Within r²SCAN+rVV10, NaGa4PbSb3 (space group P-43m) (anion: Sb) is found to have an energy of hydrolysis to SbH3 of -0.21 eV per H₂O.